First-principles data

OsAl$_2$ (I4/mmm) was studied in r²SCAN, where its calculated minimum vertical gap between the valence and conduction bands equals 1.46 eV.